At the DFT (r2SCAN) level, Cl substituting for O in Y4O (Pm-3m) (1 in 8) shows a density of states within about 0.4 eV of the Fermi level of 1.177 states/eV per atom.